| Crystal | Space group | System | Method | Remark | Result |
|---|---|---|---|---|---|
| a shorted capacitor of polar (Pca21) Hf0.5Zr0.5O2 (001) between Ta-ended TaN(111) electrodes | - | 6 cation planes thick, ordered alloy, rock-salt TaN strained to fit the film, abrupt single-domain model, polarization counted from cubic fluorite, at the interface that the polarization points away from | r2SCAN+rVV10 | not checked against measurements; an electrode reconstructed | areal density of contacts from the film's Zr to the electrode's Ta 13.9 per nm²; shortest length of contacts from the film's Zr to the electrode's Ta 3.00 Å; mean length of contacts from the film's Zr to the electrode's Ta 3.50 Å |
| Cl-covered Ru(0001) (1.0 Cl atoms per nm² on the terrace) | - | etch step *RuO2Cl + *Cl → RuO2Cl2(g) (the Ru is an adatom, and takes Cl from the terrace), surface unit cell of 1.01 nm² | RPBE//r2SCAN+rVV10 | not checked against measurements; the initial surface has a lower form | reaction energy (to the separated products) 3.95 eV |
| adlayer of C2H4 on the Si-terminated (011) surface of MnP-type RhSi (lattice parameters b < a < c) | - | 1.58 nm² surface supercell | r2SCAN+rVV10//rev-vdW-DF2 | not checked against measurements | mean adsorption energy per adsorbate (negative if bound) (0.6 per nm²) -1.18 eV; mean adsorption energy per adsorbate (negative if bound) (4.4 per nm²) -1.21 eV; mean adsorption energy per adsorbate (negative if bound) (5.1 per nm²) -1.23 eV |
| gaseous SiCl(py) | - | name: chloro(pyridine)silicon | ωB97M-V//ωB97X-D3(BJ) | not checked against measurements | adiabatic ionization energy 5.77 eV |
| [Ti(C6H6NO6)(OH)(H2O)] dissolved in water | - | distorted octahedral, singlet, ligand bound by 1 amine N and 3 carboxyl O; ligand, in any protonation state: nitrilotriacetate | ωB97M-V/SMD//B3LYP-D4 with no outer waters | - | intrinsic atomic orbital charge on Ti 1.50 e; intrinsic atomic orbital charge on the nitrilotriacetate ligand -1.46 e; intrinsic atomic orbital charge on the hydroxide ligand -0.24 e; intrinsic atomic orbital charge on the water ligand 0.21 e; intrinsic atomic orbital charge on the most positive H 0.450 e |
| free-standing (100) film of 4 cation layers cut from body-centred tetragonal (P42/mnm) GaN | - | indices defined for lattice constants 5.5, 5.5, 3.2 Å, nothing adsorbed | r2SCAN+rVV10 | this method missed its lab check | change from the bulk in the spacing between cation layers 1 and 2 (counted from the surface, mean of both faces) -4.5 %; change from the bulk in the spacing between cation layers 2 and 3 (counted from the surface, mean of both faces) -1.8 % |
| a-HfO2 slab with 6.7 surface OH per nm² | - | HfI4 adsorbed on a full inhibitor layer of ethanol (bound by EtOH + OH* → C2H5O* + H2O; 5.9 per nm²), 1.19 nm² surface unit cell | transition-state theory on ωB97M-V//r2SCAN+rVV10 | not checked against measurements; one patch of a glass that a learned potential made; with estimated vibrations | Arrhenius activation energy of molecular desorption (250 °C) 0.76 eV; log10 of the rate constant of molecular desorption in s⁻¹ (150 °C) 8.7; log10 of the rate constant of molecular desorption in s⁻¹ (250 °C) 10.5; log10 of the rate constant of molecular desorption in s⁻¹ (350 °C) 11.6 |
| beta-Si3N4 | P63/m | Ir(i), total magnetic moment 1 μB for q = +2 and 2 μB for q = +1 | hybrid DFT (HSE06) | a lower electronic state was found; such values missed their lab check | relaxation energy (charge +2, from the geometry of charge +1) 1.12 eV; Huang Rhys factor (charge +2, from the geometry of charge +1) 19; effective phonon energy (charge +2, along the +2/+1 configuration coordinate) 52 meV; relaxation energy (charge +1, from the geometry of charge +2) 1.12 eV; Huang Rhys factor (charge +1, from the geometry of charge +2) 23; effective phonon energy (charge +1, along the +2/+1 configuration coordinate) 43 meV |
| breaking of the Si-N bond by OH⁻(aq) in SiN_x modeled as the cluster Si(NH2)2(OH)-NHSiH3 | - | with 3 extra explicit water molecules and 1 M etchant, via an associative route | ωB97M-V/SMD//B3LYP-D4 | this method missed its lab check; the change with temperature is unreliable; ωB97M-V's Si-N barriers are far below those from measured etch rates | Gibbs energy barrier at 80 °C (largest rise from the reactants or any minimum reached first) 68.4 kJ/mol; log10 of the Eyring rate per bond in s⁻¹ (80 °C, 1 mol/L of etchant) 2.8 |
| SiO2/Si0.75Ge0.25(001) interface with the Si0.75Ge0.25 strained to Si | - | Si dangling bond (backed by two Si and one Ge, a centre of the Pb family) near the interface, 0.9 Å into the Si0.75Ge0.25 from interface 1, total charge +1, reaction: Si-H + H in a bond of the channel → bare Si + H2 | DFT (r2SCAN) | one path at one site in one model; the reactants have a lower arrangement; a lower spin state wasn't relaxed; the same calculation in HSE06 missed its lab check | energy of the initial state relative to the neutral dangling bond alone, H2 in the gas and a hole at the valence edge of Si0.75Ge0.25 0.21 eV |
| reduced-density amorphous InGaZnO4 (ρ = 5.53 g cm⁻³) | - | O atom (bonded to 1 In, 1 Ga and 2 Zn at 1.87 to 2.14 Å), undefected host, quenched structure no. 8 | r2SCAN with semicore states | such values missed their lab check; a learned potential made the glass | quadrupole coupling C_Q of ¹⁷O 3.17 MHz |
| amorphous SiO2 with a methylated surface, used as a model of SiOCH, having 2.8 Si-CH3 and 1.4 OH per square nanometer | - | reaction O-H* + Ru(tmm)(CO)3 → O-Ru(CO)3(tmm·H)* (Ru(tmm)(CO)3 = tricarbonyl(trimethylenemethane)ruthenium) at a full inhibitor layer of butylphosphonic acid (bound by BuPO3H2 + OH* → PC4H10O3* + H2O; 0.7 per nm²), supercell area 1.45 nm², p_gas = 10 Pa | transition-state theory on r2SCAN+rVV10 | not checked against measurements; one patch of a glass that a learned potential made; the product can fall back, so it assumes a further step that takes 1 s; the slab may have a lower form; with estimated vibrations | log10 of the net rate per site in s⁻¹, ignoring competing reactions (150 °C) -13.4; log10 of the net rate per site in s⁻¹, ignoring competing reactions (250 °C) -13.5; log10 of the net rate per site in s⁻¹, ignoring competing reactions (350 °C) -13.5 |
| polar orthorhombic (Pca21) Hf0.5Zr0.5O2 with La on 6.25% of the cation sites and compensating vacancies on 1.56% of the O sites | - | (001) film at -3% biaxial strain, one quasi-random Hf15Zr15La2O63 cell, uniform polarization reversal with the polar and spacer layers swapping roles | r2SCAN+rVV10 | - | mean travel of the anions relative to the cations 0.595 Å; effective charge of an anion over its travel -2.06 e |
| bare NiSi(010), in the setting Pnma, whose b is the shortest axis | - | N atom (bonded to 2 C and Si, and to Si of the surface) of intact adsorbed SiH2(NMe2)2, coverage 0.89 per nm² | PBEsol ΔSCF on r2SCAN+rVV10 geometries | its lab check passed, but had no case like this; the thin slab distorts; the surface is metastable, as it has a lower form | core-level N 1s binding energy (from the Fermi level, calibrated to one measured line) 400.06 eV |
| HfZrO4 | P-1 | As on O's site, an ordered alloy, on the 2i site with 1 Hf + 2 Zr + 1 O neighbours at a mean 2.20 Å | r2SCAN with HSE06 band edges | a further charge may be stable; this method missed its lab check | highest stable charge 5 e; lowest stable charge -1 e |
| amorphous organosilica (SiCOH) with a quarter of its siloxane linkages replaced by Si-CH2-Si (represented by Si32C16O48H32) | - | reaction Si-C + HCl → Si-Cl + H-C of one molecule with one Si-C bond, one typical bond, r = 1.85 Å, θ(Si–C–X) = 110°/110°/111°, nearest neighbors of attacked Si: 2 O and 2 C, of leaving C: 2 H and 2 Si | rev-vdW-DF2 on r2SCAN+rVV10 geometries | the same calculation in r2SCAN+rVV10 missed its lab check on reaction energies; the glass is a bond-switching model | reaction energy (from the free gas and the empty glass, negative if favourable) 0.16 eV |
| bare Cu(111) | - | C atom (in C8H8O2Ru; bonded to O and Ru, and to Cu of the surface; one of 2 alike) of reacted tricarbonyl(1,3-cyclohexadiene)ruthenium (split into C8H8O2Ru (on Cu) and CO (on Cu)), coverage 1.14 per nm² | r2SCAN ΔSCF on r2SCAN+rVV10 geometries | not checked against measurements; other products may be lower | core-level C 1s binding-energy shift (relative to C bonded to O and Ru in gaseous Ru(chd)(CO)3, after adding the adsorbate-free surface's work function) -2.10 eV; initial-state part of the C 1s shift (relative to C bonded to O and Ru in gaseous Ru(chd)(CO)3, after adding the adsorbate-free surface's work function) 0.57 eV; final-state (screening) part of the C 1s shift (relative to C bonded to O and Ru in gaseous Ru(chd)(CO)3, after adding the adsorbate-free surface's work function) -2.67 eV |
| pristine amorphous Al2O3 | - | bis(ethylcyclopentadienyl)ruthenium adsorbed on a full inhibitor layer of (dimethylamino)trimethylsilane (bound by SiMe3(NMe2) → SiC4H12N* + CH3*; 0.9 per nm²), 1.11 nm² surface unit cell | HSE06-D3(BJ)//r2SCAN+rVV10 | not checked against measurements; one patch of a glass that a learned potential made | molecular adsorption energy (negative if bound) -1.39 eV |
| OBO on the (110) surface of molybdenum | - | - | r2SCAN+rVV10//rev-vdW-DF2 | the same calculation in rev-vdW-DF2 missed its lab check | formation energy (against H2O(g), BH3(g) and H2(g)) -3.95 eV |
| tetragonal perovskite PbTiO3 | - | P(i) | r2SCAN with HSE06 band edges | a lower state may be missing; the host's gap is unsure | transition level above valence band (+3/-1) 2.33 eV; transition level below conduction band (+3/-1) 0.73 eV |
| SiGe (F-43m) with P on 0.926% of the Si sites (2.2×10²⁰ cm⁻³) | - | ordered alloy, periodic array of neutral dopants, at the undoped r2SCAN lattice, no spin-orbit coupling | LAK on r2SCAN geometries | not checked against measurements | Fermi level above the conduction band edge (undoped host with as many electrons in jellium) 0.103 eV |
| anatase TiO2 with 1 Bi for Ti and 1 interstitial H in 8 formula units | - | lowest arrangement found, stress-free, space group P1, the ideal anatase cell's axes a ≤ b | r2SCAN+rVV10 | not checked against measurements | lattice constant a 3.757 Å; lattice constant b 3.758 Å; lattice constant c 10.346 Å; volume per formula unit 36.51 Å³; largest deviation of a cell angle from 90° 1.1 degrees |
| clean C54-TiSi2(001) | - | reaction [C4H10O3P]* + Ru(tmm)(CO)3 → [C4H10O3P]Ru(tmm)(CO)2* + CO (Ru(tmm)(CO)3 = tricarbonyl(trimethylenemethane)ruthenium) at a full inhibitor layer of butylphosphonic acid (bound by BuPO3H2 → PC4H10O3* + H*; 3.8 per nm²), less one molecule per cell,, 1.57 nm² surface unit cell | optB88-vdW//r2SCAN+rVV10 | not checked against measurements; an unconfirmed saddle; the slab has a lower form | transition-state energy (relative to the separated reactants) 0.75 eV; activation barrier (from the adsorbed state) 1.76 eV |
| Ta(HF)NF2 adsorbed on (10-11)-oriented ε-TaN terminated by nitrogen atoms | - | - | optB88-vdW//rev-vdW-DF2 | the same calculation in rev-vdW-DF2 missed its lab check; some starts fell apart, so it may be short-lived | formation energy (against Ta(s), HF(g), NH3(g) and H2(g)) -6.07 eV |
| 4H-SiC | P63mc | Si(i), 4H polytype, charge +3, spin 1/2, about C3v symmetry, nucleus: C with 4 Si at 1.82 to 1.90 Å, 4.1 Å from the atom with the most spin, mean of 3 alike | DD-PBE0 on HSE06 geometries | this charge is never the stable one | isotropic ¹³C hyperfine coupling a 25.5 MHz; axial ¹³C hyperfine coupling b (A∥ = a + 2b) 2.41 MHz; net spin on the atom (in its Voronoi cell) 0.024 electrons |
| solution-phase reaction HF + Zn(OH)(OZn(OH)(H2O)2)(H2O)2 → ZnF(OH)(H2O)2 + Zn(OH)2(H2O)2 (H2O solvent) | - | in pure water, 1 M undissociated molecules, continuum solvation only | r2SCAN-D4/SMD//B3LYP-D4 | checked against only a few measurements; the continuum hydrates HF too weakly | Gibbs energy of reaction at 25 °C 8.8 kJ/mol |
| wurtzite AlN with In on 16.7% of the cation sites | - | (0001) film at -1% biaxial strain, one quasi-random Al40In8N48 cell | DFT (LDA) | the same calculation in r2SCAN+rVV10 missed its lab check | optical permittivity perpendicular to c 4.84; optical permittivity along c 5.10 |
| Si(111):H with one H per top Si | - | etch step (*Si)GeHCl2 → *SiCl + GeHCl(g) (GeHCl leaving), surface unit cell of 1.15 nm² | transition-state theory on r2SCAN+rVV10 | this method missed its lab check on barriers; the products lie above the transition state | log10 of the rate constant of crossing the barrier in s⁻¹ (25 °C) -9.5; log10 of the rate constant of crossing the barrier in s⁻¹ (250 °C) 0.2; log10 of the rate constant of crossing the barrier in s⁻¹ (600 °C) 5.3 |
| gas-phase dissociative ionization e⁻ + AlMe(NHMe) → AlMe⁺ + NHMe + 2 e⁻ | - | - | ωB97M-V//ωB97X-D3(BJ) | not checked against measurements | thermochemical threshold energy at 0 K 10.24 eV |
| amorphous oxide of In and Zn in the atomic ratio 1:3 | - | H atom (neighbours Zn at 1.68 Å (which has 3 O), Zn at 1.78 Å (3 O); nearest O at 2.66 and 2.71 Å; H at 1.98 Å) with the most spin in its sphere at an O vacancy holding two H (charge +1; as two H on metals; the missing O was bonded to 1 In and 3 Zn; nearest metals Zn at 1.9 Å, Zn at 2.1 Å, Zn at 2.2 Å, In at 2.4 Å and Zn at 3.0 Å) | DFT (r2SCAN) | a learned potential made the glass; the structure isn't a minimum in HSE06; this form is never the stable one in HSE06 | net s spin on the atom (in its PAW sphere) 0.120 electrons |
| pristine NiAl (110) facet | - | O atom (in OH; bonded to H, and to 2 Al and Ni of the surface; one of 2 alike) of reacted H2O2 (split into 2 × OH (on Al and Ni)), adsorption density 1.08 nm⁻² | r2SCAN on r2SCAN+rVV10 geometries | other products may be lower | Bader charge of O (ground state) -1.53 e; Bader charge of O (with the core hole, counting its charge) -1.04 e; adsorbate's gain of Bader electrons with the core hole (which overstates the charge transfer) 0.42 |
| the reaction Mo(NH)F4* → MoNF4* + H* on Mo/N-terminated β-Mo2N(001) | - | - | harmonic transition-state theory on optB88-vdW//rev-vdW-DF2 | the same calculation in rev-vdW-DF2 missed its lab check on barriers | log10 of the forward rate constant in s⁻¹ (200 °C) 0.5; log10 of the forward rate constant in s⁻¹ (300 °C) 2.8; log10 of the forward rate constant in s⁻¹ (400 °C) 4.4; log10 of the backward rate constant in s⁻¹ (300 °C, per site at unit coverages) 2.8 |